Computed values

TiSi2 (titanium disilicide) (space group Fddd), interstitial nitrogen diffusion, axes a, b, c in order of increasing length, parallel to [010], the fastest direction, NH3/H2 atmosphere with 1 bar of each gas, hypothetical dilute solution without compound formation by r²SCAN + harmonic transition-state theory (remark: not checked against measurements) -> common logarithm of the permeability coefficient in atoms per metre per second at 100 °C -6.6, common logarithm of the permeability coefficient in atoms per metre per second at 400 °C 6.9, common logarithm of the permeability coefficient in atoms per metre per second at 800 °C 13.4
IrAl (space group Pm-3m), interstitial hydrogen diffusion, H2 pressure of 1 bar, dilute-solution approximation, neglecting tunneling and compound formation by r²SCAN + harmonic transition-state theory (remark: not checked against measurements; the real crystal is probably full of vacancies, unlike this ideal one) -> common logarithm of the permeability coefficient in atoms per metre per second at 100 °C -12.5, common logarithm of the permeability coefficient in atoms per metre per second at 400 °C 1.8, common logarithm of the permeability coefficient in atoms per metre per second at 800 °C 8.4
AuAl2 (space group Fm-3m), N migration by the interstitial mechanism, under 1 bar of N2, as if the solution stayed dilute and no compound formed by r²SCAN + harmonic transition-state theory (remark: not checked against measurements) -> common logarithm of the permeability coefficient in atoms per metre per second at 100 °C -5.4, common logarithm of the permeability coefficient in atoms per metre per second at 400 °C 5.1, common logarithm of the permeability coefficient in atoms per metre per second at 800 °C 10.1
Mo3Al (space group Pm-3n), Cl migration by the interstitial mechanism, under 1 bar of Cl2, as if the solution stayed dilute and no compound formed by PBEsol + harmonic transition-state theory on rescaled r²SCAN geometries and vibrations (remark: not checked against measurements) -> common logarithm of the permeability coefficient in atoms per metre per second at 100 °C -68.7, common logarithm of the permeability coefficient in atoms per metre per second at 400 °C -30.3, common logarithm of the permeability coefficient in atoms per metre per second at 800 °C -12.4
Ta (tantalum metal) (space group Im-3m), interstitial hydrogen diffusion, H2 pressure of 1 bar, dilute-solution approximation, neglecting tunneling and compound formation by r²SCAN + harmonic transition-state theory (remark: this method missed its lab check on activation energies; beyond the dilute limit, so only a formal value) -> common logarithm of the permeability coefficient in atoms per metre per second at 100 °C 22.7, common logarithm of the permeability coefficient in atoms per metre per second at 400 °C 21.1, common logarithm of the permeability coefficient in atoms per metre per second at 800 °C 20.4
Rh (metallic rhodium) (space group Fm-3m), interstitial argon diffusion, at 1 bar Ar, assuming a dilute solution and no compound formation by r²SCAN + harmonic transition-state theory (remark: not checked against measurements; the small cell strains the interstitial, raising its energy; the small cell strains the saddle, raising its energy) -> common logarithm of the permeability coefficient in atoms per metre per second at 100 °C -161.0, common logarithm of the permeability coefficient in atoms per metre per second at 400 °C -82.4, common logarithm of the permeability coefficient in atoms per metre per second at 800 °C -45.9
Ir (iridium) (space group Fm-3m), interstitial fluorine diffusion, P_F2 = 1 bar, hypothetical dilute solution with compound formation suppressed by RPBE + harmonic transition-state theory on rescaled r²SCAN geometries and vibrations (remark: not checked against measurements) -> common logarithm of the permeability coefficient in atoms per metre per second at 100 °C -59.9, common logarithm of the permeability coefficient in atoms per metre per second at 400 °C -25.0, common logarithm of the permeability coefficient in atoms per metre per second at 800 °C -8.8
Ni3Si (trinickel silicide) (space group Pm-3m), interstitial nitrogen diffusion, p(NH3) = p(H2) = 1 bar, assuming a dilute solution and no compound formation by RPBE + harmonic transition-state theory on rescaled r²SCAN geometries and vibrations (remark: not checked against measurements; reaching this path from the most stable site may cost more) -> common logarithm of the permeability coefficient in atoms per metre per second at 100 °C -27.4, common logarithm of the permeability coefficient in atoms per metre per second at 400 °C -4.6, common logarithm of the permeability coefficient in atoms per metre per second at 800 °C 6.2
Ru (ruthenium metal) (space group P63/mmc), interstitial chlorine diffusion, fast-diffusion direction, little anisotropy, 1 bar Cl2 atmosphere, dilute-limit model excluding compound formation by PBEsol + harmonic transition-state theory on rescaled r²SCAN geometries and vibrations (remark: not checked against measurements; the small cell strains the interstitial, raising its energy; the small cell strains the saddle, raising its energy) -> common logarithm of the permeability coefficient in atoms per metre per second at 100 °C -85.2, common logarithm of the permeability coefficient in atoms per metre per second at 400 °C -39.5, common logarithm of the permeability coefficient in atoms per metre per second at 800 °C -18.2
Mo (space group Im-3m), S migration by the interstitial mechanism, under 1 bar each of H2S and H2, as if the solution stayed dilute and no compound formed by PBEsol + harmonic transition-state theory on rescaled r²SCAN geometries and vibrations (remark: not checked against measurements; the barrier differs much at the rougher settings that chose the path) -> common logarithm of the permeability coefficient in atoms per metre per second at 100 °C -36.4, common logarithm of the permeability coefficient in atoms per metre per second at 400 °C -11.8, common logarithm of the permeability coefficient in atoms per metre per second at 800 °C -0.2
TiAl (titanium monoaluminide) (space group P4/mmm), interstitial sulfur diffusion, fastest direction: [001], at 1 bar H2S and 1 bar H2, dilute limit, compound formation neglected by PBEsol + harmonic transition-state theory on rescaled r²SCAN geometries and vibrations (remark: not checked against measurements; run without spin, though r2SCAN would give the crystal moments) -> common logarithm of the permeability coefficient in atoms per metre per second at 100 °C -9.5, common logarithm of the permeability coefficient in atoms per metre per second at 400 °C 3.8, common logarithm of the permeability coefficient in atoms per metre per second at 800 °C 10.1
CuAl2 (space group I4/mcm), He migration by the interstitial mechanism, in the fastest direction, along [001], under 1 bar of He, as if the solution stayed dilute and no compound formed by r²SCAN + harmonic transition-state theory (remark: not checked against measurements) -> common logarithm of the permeability coefficient in atoms per metre per second at 100 °C -23.1, common logarithm of the permeability coefficient in atoms per metre per second at 400 °C -5.6, common logarithm of the permeability coefficient in atoms per metre per second at 800 °C 2.5
NiSi (nickel monosilicide) (space group Pnma), interstitial hydrogen diffusion, w/o tunneling, ∥ [010] (fastest axis), P_H2 = 1 bar, hypothetical dilute solid solution with no compound formed by RPBE + harmonic transition-state theory on rescaled r²SCAN geometries and vibrations (remark: not checked against measurements) -> common logarithm of the permeability coefficient in atoms per metre per second at 100 °C 0.2, common logarithm of the permeability coefficient in atoms per metre per second at 400 °C 8.7, common logarithm of the permeability coefficient in atoms per metre per second at 800 °C 12.7
Ti2CN (space group I41/amd), interstitial hydrogen diffusion, w/o tunneling, ∥ [001] (fastest axis), P_H2 = 1 bar, hypothetical dilute solid solution with no compound formed by PBEsol + harmonic transition-state theory on rescaled r²SCAN geometries and vibrations (remark: not checked against measurements) -> common logarithm of the permeability coefficient in atoms per metre per second at 100 °C -6.6, common logarithm of the permeability coefficient in atoms per metre per second at 400 °C 4.9, common logarithm of the permeability coefficient in atoms per metre per second at 800 °C 10.2
Ni2Si (dinickel silicide) (space group Pnma), interstitial hydrogen diffusion, w/o tunneling, ∥ [010] (fastest axis), P_H2 = 1 bar, hypothetical dilute solid solution with no compound formed by r²SCAN+rVV10 + harmonic transition-state theory on rescaled r²SCAN geometries and vibrations (remark: not checked against measurements; reaching this path from the most stable site may cost more) -> common logarithm of the permeability coefficient in atoms per metre per second at 100 °C 0.2, common logarithm of the permeability coefficient in atoms per metre per second at 400 °C 8.8, common logarithm of the permeability coefficient in atoms per metre per second at 800 °C 12.8
Cu (copper) (space group Fm-3m), interstitial phosphorus diffusion, P_P2 = 1 bar, hypothetical dilute solution with compound formation suppressed by r²SCAN+rVV10 + harmonic transition-state theory on rescaled r²SCAN geometries and vibrations (remark: not checked against measurements) -> common logarithm of the permeability coefficient in atoms per metre per second at 100 °C -10.1, common logarithm of the permeability coefficient in atoms per metre per second at 400 °C 2.5, common logarithm of the permeability coefficient in atoms per metre per second at 800 °C 8.4
Al (aluminium) (space group Fm-3m), interstitial oxygen diffusion, p(H2O) = p(H2) = 1 bar, assuming a dilute solution and no compound formation by PBEsol + harmonic transition-state theory on rescaled r²SCAN geometries and vibrations (remark: the same calculation in r2SCAN missed its lab check on diffusivities; beyond the dilute limit, so only a formal value) -> common logarithm of the permeability coefficient in atoms per metre per second at 100 °C 20.1, common logarithm of the permeability coefficient in atoms per metre per second at 400 °C 20.5, common logarithm of the permeability coefficient in atoms per metre per second at 800 °C 20.9
RuTi (space group Pm-3m), interstitial hydrogen diffusion, H2 pressure of 1 bar, dilute-solution approximation, neglecting tunneling and compound formation by PBEsol + harmonic transition-state theory on rescaled r²SCAN geometries and vibrations (remark: not checked against measurements) -> common logarithm of the permeability coefficient in atoms per metre per second at 100 °C 9.4, common logarithm of the permeability coefficient in atoms per metre per second at 400 °C 13.9, common logarithm of the permeability coefficient in atoms per metre per second at 800 °C 16.0
W (space group Pm-3n), F migration by the interstitial mechanism, under 1 bar of F2, as if the solution stayed dilute and no compound formed by r²SCAN + harmonic transition-state theory (remark: not checked against measurements) -> common logarithm of the permeability coefficient in atoms per metre per second at 100 °C -18.1, common logarithm of the permeability coefficient in atoms per metre per second at 400 °C -2.2, common logarithm of the permeability coefficient in atoms per metre per second at 800 °C 5.2
TaC (tantalum monocarbide) (space group Fm-3m), interstitial nitrogen diffusion, p(NH3) = p(H2) = 1 bar, assuming a dilute solution and no compound formation by PBEsol + harmonic transition-state theory on rescaled r²SCAN geometries and vibrations (remark: not checked against measurements) -> common logarithm of the permeability coefficient in atoms per metre per second at 100 °C -54.2, common logarithm of the permeability coefficient in atoms per metre per second at 400 °C -19.4, common logarithm of the permeability coefficient in atoms per metre per second at 800 °C -3.1
RhAl (rhodium aluminide) (space group Pm-3m), interstitial nitrogen diffusion, p(NH3) = p(H2) = 1 bar, assuming a dilute solution and no compound formation by r²SCAN+rVV10 + harmonic transition-state theory on rescaled r²SCAN geometries and vibrations (remark: not checked against measurements) -> common logarithm of the permeability coefficient in atoms per metre per second at 100 °C -26.6, common logarithm of the permeability coefficient in atoms per metre per second at 400 °C -4.2, common logarithm of the permeability coefficient in atoms per metre per second at 800 °C 6.4
PtAl2 (space group Fm-3m), Cl migration by the interstitial mechanism, under 1 bar each of HCl and H2, as if the solution stayed dilute and no compound formed by RPBE + harmonic transition-state theory on rescaled r²SCAN geometries and vibrations (remark: not checked against measurements; a lower, broken-up form of the interstitial isn't counted; an unconverged hop may be higher; the barrier differs much at the rougher settings that chose the path) -> common logarithm of the permeability coefficient in atoms per metre per second at 100 °C -31.9, common logarithm of the permeability coefficient in atoms per metre per second at 400 °C -9.7, common logarithm of the permeability coefficient in atoms per metre per second at 800 °C 0.7
TaN (tantalum mononitride) (space group P-6m2), interstitial fluorine diffusion, fastest direction: [001], at 1 bar HF and 1 bar H2, dilute limit, compound formation neglected by r²SCAN+rVV10 + harmonic transition-state theory on rescaled r²SCAN geometries and vibrations (remark: not checked against measurements; a lower path may have been missed) -> common logarithm of the permeability coefficient in atoms per metre per second at 100 °C -82.4, common logarithm of the permeability coefficient in atoms per metre per second at 400 °C -37.9, common logarithm of the permeability coefficient in atoms per metre per second at 800 °C -17.2
RuAl (ruthenium monoaluminide) (space group Pm-3m), interstitial helium diffusion, at 1 bar He, assuming a dilute solution and no compound formation by PBEsol + harmonic transition-state theory on rescaled r²SCAN geometries and vibrations (remark: not checked against measurements; the barrier differs much at the rougher settings that chose the path) -> common logarithm of the permeability coefficient in atoms per metre per second at 100 °C -49.8, common logarithm of the permeability coefficient in atoms per metre per second at 400 °C -20.2, common logarithm of the permeability coefficient in atoms per metre per second at 800 °C -6.5
V2AlC (vanadium aluminium carbide) (space group P63/mmc), interstitial hydrogen diffusion, quantum tunneling not included, direction of highest diffusivity, lying in the (001) plane, H2 pressure of 1 bar, extrapolated from the dilute limit neglecting compound formation by r²SCAN+rVV10 + harmonic transition-state theory on rescaled r²SCAN geometries and vibrations (remark: not checked against measurements) -> common logarithm of the permeability coefficient in atoms per metre per second at 100 °C 9.4, common logarithm of the permeability coefficient in atoms per metre per second at 400 °C 13.7, common logarithm of the permeability coefficient in atoms per metre per second at 800 °C 15.7
Al3Sc (scandium trialuminide) (space group Pm-3m), interstitial hydrogen diffusion, H2 pressure of 1 bar, dilute-solution approximation, neglecting tunneling and compound formation by PBEsol + harmonic transition-state theory on rescaled r²SCAN geometries and vibrations (remark: not checked against measurements) -> common logarithm of the permeability coefficient in atoms per metre per second at 100 °C 9.1, common logarithm of the permeability coefficient in atoms per metre per second at 400 °C 13.6, common logarithm of the permeability coefficient in atoms per metre per second at 800 °C 15.7
WN (tungsten mononitride) (space group Pm-3m), interstitial hydrogen diffusion, H2 pressure of 1 bar, dilute-solution approximation, neglecting tunneling and compound formation by r²SCAN+rVV10 + harmonic transition-state theory on rescaled r²SCAN geometries and vibrations (remark: not checked against measurements) -> common logarithm of the permeability coefficient in atoms per metre per second at 100 °C -5.6, common logarithm of the permeability coefficient in atoms per metre per second at 400 °C 5.6, common logarithm of the permeability coefficient in atoms per metre per second at 800 °C 10.9
RuSi (ruthenium monosilicide) (space group Pm-3m), interstitial chlorine diffusion, P_Cl2 = 1 bar, hypothetical dilute solution with compound formation suppressed by r²SCAN+rVV10 + harmonic transition-state theory on rescaled r²SCAN geometries and vibrations (remark: not checked against measurements; the small cell strains the interstitial, raising its energy; the small cell strains the saddle, raising its energy) -> common logarithm of the permeability coefficient in atoms per metre per second at 100 °C -112.3, common logarithm of the permeability coefficient in atoms per metre per second at 400 °C -54.4, common logarithm of the permeability coefficient in atoms per metre per second at 800 °C -27.4
NiAl (nickel monoaluminide) (space group Pm-3m), interstitial bromine diffusion, p(HBr) = p(H2) = 1 bar, assuming a dilute solution and no compound formation by PBEsol + harmonic transition-state theory on rescaled r²SCAN geometries and vibrations (remark: not checked against measurements; the small cell strains the interstitial, raising its energy; the small cell strains the saddle, raising its energy) -> common logarithm of the permeability coefficient in atoms per metre per second at 100 °C -90.0, common logarithm of the permeability coefficient in atoms per metre per second at 400 °C -42.3, common logarithm of the permeability coefficient in atoms per metre per second at 800 °C -20.1
Au (gold) (space group Fm-3m), interstitial oxygen diffusion, P_O2 = 1 bar, hypothetical dilute solution with compound formation suppressed by RPBE + harmonic transition-state theory on rescaled r²SCAN geometries and vibrations (remark: the same calculation in r2SCAN missed its lab check on diffusivities) -> common logarithm of the permeability coefficient in atoms per metre per second at 100 °C -9.0, common logarithm of the permeability coefficient in atoms per metre per second at 400 °C 3.2, common logarithm of the permeability coefficient in atoms per metre per second at 800 °C 8.9
Ta2N (tantalum heminitride) (space group P-31m), interstitial fluorine diffusion, fastest diffusion direction, in the (001) plane, p(HF) = p(H2) = 1 bar, assuming a dilute solution and no compound formation by r²SCAN+rVV10 + harmonic transition-state theory on rescaled r²SCAN geometries and vibrations (remark: not checked against measurements; reaching this path from the most stable site may cost more) -> common logarithm of the permeability coefficient in atoms per metre per second at 100 °C -26.1, common logarithm of the permeability coefficient in atoms per metre per second at 400 °C -6.8, common logarithm of the permeability coefficient in atoms per metre per second at 800 °C 2.2
CoSi (cobalt monosilicide) (space group P213), interstitial oxygen diffusion, p(H2O) = p(H2) = 1 bar, assuming a dilute solution and no compound formation by r²SCAN+rVV10 + harmonic transition-state theory on rescaled r²SCAN geometries and vibrations (remark: not checked against measurements) -> common logarithm of the permeability coefficient in atoms per metre per second at 100 °C -41.2, common logarithm of the permeability coefficient in atoms per metre per second at 400 °C -13.9, common logarithm of the permeability coefficient in atoms per metre per second at 800 °C -1.1